1. BiIn2Sb, 2D slab: r2SCAN (remark: doubtful) DOS within ~0.4 eV of EF 0.232 states/eV per atom
2. N2NbZr [P-3m1, trigonal]: PBE unit cell dimension a 3.080 Å, lattice parameter c 11.08 Å
3. AlGa2N6Sc3 [Cm, monoclinic], substitutional S impurity at the N site (SN) (site 4 of 6), on 1 of 18 sublattice sites: LDA (remark: doubtful) net spin magnetization integrated over the cell 0.182 μB, largest single-site spin moment (m_max) 0.038 μB
4. pyrite P2Pt, neutral Pt vacancy (VPt), cell size N_atoms = 24: PBEsol average outward relaxation of the first-neighbor shell around the defect -0.093 Å, maximum change in position of a host atom 0.098 Å
5. ordered Ge0.7Si0.3 [Cm, monoclinic], substitutional As impurity at the Si site (AsSi) (site 2 of 3), on 1 of 9 sublattice sites: r2SCAN (remark: doubtful: it includes the strain energy of another functional's geometry) substitution energy E_sub 0.64 eV
6. AgIn [Pm]: r2SCAN unit cell dimension a 5.472 Å, b-axis lattice constant 4.698 Å, lattice parameter c 8.405 Å, mass per unit volume 8.825 g/cm³, average nearest-neighbor distance 2.884 Å, β angle of the conventional unit cell 104.2 deg
7. ordered Si0.5Ge0.5 [I-4m2, tetragonal]: SevenNet-l3i5 (machine-learned potential) formation energy from the elements 0.01 eV/atom
8. ordered W0.75Mo0.25S0.25Se1.75 [P3m1, trigonal], neutral Mo self-interstitial (Mo_i), cell size N_atoms = 36: rev-vdW-DF2 maximum change in position of a host atom 1.532 Å
9. C15 W2Zr: rev-vdW-DF2 DOS within ~0.4 eV of EF 0.487 states/eV per atom
10. In3P2As [I-4m2], (100) surface, 6.4 Å film: HSE06@PBE EA 4.27 eV
11. NaScNCl [R3m], neutral Sc antisite on the Na site, supercell of 52 atoms: HSEsol theoretical largest eigenvalue gap in the neighborhood of the Fermi level 3.576 eV, theoretical energy of the lowest unoccupied state relative to the highest occupied state 0.977 eV, net spin magnetization integrated over the cell 2 μB, largest single-site spin moment (m_max) 0.316 μB
12. ordered Hf0.5Ti0.5B [P2_1/m, monoclinic], neutral B self-interstitial (B_i), cell size N_atoms = 32: PBEsol DOS within ~0.4 eV of EF 0.468 states/eV per atom
13. AlGa2P4Sc [I2_12_12_1, orthorhombic]: PBEsol theoretical E_gap 1.26 eV
14. C2NNbZr2 [P-3m1, trigonal], (10-10) surface, 5.6 Å thick: PET-OMAD-S (machine-learned potential) specific surface energy 3.53 J m-2
15. NbW [Cmmm, orthorhombic], (100) surface, 6.4 Å thick: WC work function Φ 3.29 eV
16. ordered PbS0.5Se0.5 [P4/nmm, tetragonal], (100) surface, 8.5 Å thick: HSE06@PBE ionization potential (IP) 4.93 eV
17. ordered Sc3Ta0.5Nb0.5O7 [C2, monoclinic]: PBEsol (remark: doubtful: it includes the strain energy of another functional's geometry) energy relative to the composition-weighted average of Sc3TaO7 and Sc3NbO7 in their C2221 forms -0.067 meV atom⁻¹
18. wurtzite AsIn [P6_3mc, hexagonal], neutral In vacancy (VIn), 36-atom simulation cell, As-rich chemical potentials: PBEsol E_f 2.84 eV
19. CrB-type ScSi [Cmcm, orthorhombic], (001) surface, 10.9 Å thick: PBEsol average nearest-neighbor distance 2.563 Å, slab thickness between the outermost nuclei 9.347 Å, shortest interatomic contact 2.360 Å
20. S3SbTl3 [R3m, rhombohedral], substitutional P impurity at the S site (PS), on 1 of 12 sublattice sites: r2SCAN unit cell dimension a 9.706 Å, lattice parameter c 7.485 Å, average distance from the impurity site to its closest neighbour 2.501 Å, relative variation of the volume per atom -0.234 %
21. CoIrMn2Si2 [Pmc2_1, orthorhombic]: LDA formation energy from the elements -0.41 eV/atom
22. TaWS3Se [P3m1], neutral S-on-Se antisite, 24-atom cell, from the pure elements: SevenNet-l3i5 (machine-learned potential) (remark: doubtful: it includes the strain energy of another functional's geometry) E_f -0.44 eV
23. ordered CdSnS0.5Se1.5 [R3m, rhombohedral], neutral Sn vacancy (VSn) (next to 6 Se), pure-element reservoirs, 32-atom supercell: LDA E_f 0.68 eV
24. LiAuI4 [P21/c], sheet, 1 layer: r²SCAN+D3(BJ) EA 5.40 eV